{"formula": "dissociative attachment of a free electron to RuBr(CO)₃ (gas phase, products Ru(CO)₃⁻ and Br)", "xc": "B2GP-PLYP-D3(BJ)//ωB97X-D3(BJ)", "remark": "not checked against measurements", "reaction threshold energy from thermochemistry at 0 K [eV]": 0.81}
{"formula": "an adatom of Al on free-standing monolayer 1T-HfS2", "xc": "rev-vdW-DF2", "remark": "a shallow level, mostly set by the cell's size; depends on the cell's size; such values missed their lab check", "ε(0/+1) − E_v [eV]": 0.99, "E_c − ε(0/+1) [eV]": 0.23, "ε(+1/0) vs. vacuum [eV]": -5.53}
{"formula": "zinc blende GaN doped with 33.3% La on the cation sites", "case": "zero pressure, one Ga₃₂La₁₆N₄₈ SQS", "xc": "r²SCAN+rVV10", "effective CN of Ga": 3.9, "mean bond length of gallium atoms [Å]": 1.978, "effective CN of La": 4.0, "mean bond length of lanthanum atoms [Å]": 2.375, "effective CN of N": 3.2, "mean bond length of nitrogen atoms [Å]": 2.016}
{"formula": "asymmetric 35.4° grain boundary (1 -4 1)/(-11 -4 5) (Σ27) in bcc Mo", "xc": "r2SCAN", "area-normalized excess volume [Å]": 0.23, "shortest Mo-Mo contact [Å]": 2.41}
{"formula": "bixbyite In₂O₃", "case": "O monovacancy next to an In monovacancy (V_O–V_In), charge -1, on the In site with 6 O at 2.13 to 2.23 Å, atom: In with 5 O at 2.10 to 2.14 Å, 2.4 Å from the defect", "xc": "r²SCAN ΔSCF", "remark": "such values missed their lab check, which had only other elements", "In 3d BE shift referenced to the same crystallographic site in the pristine host [eV]": 0.36, "In 3d core-level shift with respect to the site-averaged pristine bulk value [eV]": 0.32, "initial-state term of ΔE_B(In 3d) (defective minus perfect crystal, same site) [eV]": 0.42, "final-state relaxation contribution to the In 3d BE shift from the perfect-lattice value at the same site [eV]": -0.06}
{"formula": "C", "sg": "Fd-3m", "case": "ordered alloy with Sn on 1 of 16 C sites, neutral C15Sn cell of symmetry F-43m, in tension along [111], other stresses relaxed", "xc": "RPBE", "remark": "not checked against measurements; earlier instabilities weren't tested", "ideal tensile strength (ITS, first local maximum in true stress) [GPa]": 14.5, "critical engineering strain ε_c at peak tensile stress [%]": 5.0}
{"formula": "single O₂ molecule in an interstitial position in amorphous 2:1 In-Ga oxide", "case": "at a site beside a void where it rests at charge 0 as a triplet O2 molecule, with O bonded to In at 2.60 Å, and O bonded to In at 2.54 Å, Fermi level at the conduction band minimum, against O2 gas", "xc": "HSE06", "remark": "a learned potential made the glass; not checked against measurements, and a related check on crystals missed; without dispersion; one site in one model; includes a lasting rearrangement of the glass", "E_f (q = 0) [eV]": 0.81, "E_f (q = -1) [eV]": 0.05, "E_f (q = -2) [eV]": -0.88}
{"formula": "bond scission of adsorbed SiH₃SiH₂SiH₂ that gives SiH₂SiH₂* and SiH₃* on Si-terminated WSi₂(112) with the tetragonal crystal structure", "xc": "harmonic transition-state theory on optB88-vdW//rev-vdW-DF2", "remark": "the same calculation in rev-vdW-DF2 missed its lab check on barriers", "log10 k_f(200 °C) in s⁻¹": 4.4, "log10 k_f(300 °C) in s⁻¹": 5.8, "log10 k_f(400 °C) in s⁻¹": 6.8, "log10 of the reverse rate coefficient in s⁻¹ per surface site at 300 °C, for unit coverages of the reacting species": -2.2}
{"formula": "Sn-substituted Pca2₁ Hf₀.₅Zr₀.₅O₂, 12.5% of cation sites", "case": "zero stress, single Hf₁₄Zr₁₄Sn₄O₆₄ SQS, single domain, axis 1 ∥ long axis, axis 3 ∥ P (fluorite reference)", "xc": "LDA", "remark": "not checked against measurements", "piezoelectric coefficient e33 [C/m²]": -1.98, "piezoelectric coefficient e31 [C/m²]": -2.01, "piezoelectric coefficient e32 [C/m²]": -1.70, "piezoelectric coefficient e15 [C/m²]": -0.26, "piezoelectric coefficient e24 [C/m²]": 0.57}
{"formula": "diamond cubic Si", "case": "Ag interstitial (Agᵢ), +1 charge state, 1 × 10²⁰ defects per cm³, at 300 K within the relaxation time approximation, excluding scattering by free carriers", "xc": "PBEsol (partly with r²SCAN force constants) + T-matrix and Boltzmann transport", "remark": "the same calculation in r2SCAN missed its lab check on dopants that give free carriers", "frequency at which the cumulative κ_L reaches 50% of its total [THz]": 1.7, "phonon mean free path ℓ at which the normalised accumulated κ is 50% [nm]": 220}
{"formula": "α-cristobalite SiO₂(101) slab with single (Q3) silanols at a coverage of 4.9 nm⁻²", "case": "C atom (in C9H23HfN2O; bonded to 2 H, N and C; one of 2 alike) of the adsorbed product of the step O-Hf(NEtMe)3* + iPrOH → O-Hf(NEtMe)2(OiPr)* + HNEtMe (earlier: Hf(NEtMe)4 binds at O-H and loses NEtMe as HNEtMe), adsorption density 0.61 nm⁻²", "xc": "PBEsol ΔSCF on r²SCAN+rVV10 geometries", "remark": "its lab check passed, but had no case like this; the product may have lower forms", "C 1s core-electron binding energy (CEBE) from the adsorbate-free substrate's vacuum level on a scale anchored to one measured line [eV]": 290.57}
{"formula": "monolayer of NbOBr₂ isostructural with NbOI₂", "case": "non-polar counterpart constrained to the polar unit cell, with +2% strain applied biaxially", "xc": "r²SCAN+rVV10", "remark": "not checked against measurements", "E − E_polar [meV per 8-atom cell]": 142.89}
{"formula": "gaseous GaHI2", "case": "name: hydridodiiodogallium", "xc": "ωB97X-D3(BJ)", "zero-point energy [eV]": 0.229}
{"formula": "monoclinic HfO₂", "case": "Fe interstitial (Feᵢ), charge 0, spin 1, about C1 symmetry, nucleus: O with 4 Hf at 2.16 to 2.32 Å and 1 Fe at 2.41 Å, 2.41 Å from the atom with the most spin", "xc": "PBEsol on HSE06 geometries", "remark": "the sign means little, as η is near 1", "¹⁷O NQCC [MHz]": 0.79}
{"formula": "bare W(110) surface", "case": "reaction HfCpCl3 → Hf(C5H5)Cl2* + Cl* (HfCpCl3 = trichloro(cyclopentadienyl)hafnium) at a full inhibitor layer of bis(dimethylamino)dimethylsilane (bound by SiMe2(NMe2)2 → SiC4H12N* + C2H6N*; 1.3 per nm²), less one molecule per cell,, simulation cell cross-section 1.48 nm²", "xc": "r²SCAN+rVV10", "remark": "not checked against measurements", "E(adsorbed products) − E(separated reactants) [eV]": -2.84}
{"formula": "slab of Pca2_1 ZrO₂(001) in contact on both sides with the Si face of short-circuited NiSi₂(001) electrodes", "case": "8 cation planes thick, fluorite-type NiSi2 strained to fit the film, abrupt single-domain model, polarization counted from cubic fluorite, planes counted from the interface that the polarization points away from", "xc": "r²SCAN+rVV10", "remark": "not checked against measurements; the electrode is strained by up to 5.8%; an electrode reconstructed", "plane-resolved DOS at E = E_F in cation plane no. 1 [per eV per cation]": 0.039, "plane-resolved DOS at E = E_F in cation plane no. 2 [per eV per cation]": 0.0025, "plane-resolved DOS at E = E_F in cation plane no. 3 [per eV per cation]": 0.00015, "plane-resolved DOS at E = E_F in cation plane no. 4 [per eV per cation]": 1.6e-05, "plane-resolved DOS at E = E_F in cation plane no. 5 [per eV per cation]": 4.7e-05, "plane-resolved DOS at E = E_F in cation plane no. 6 [per eV per cation]": 0.00066}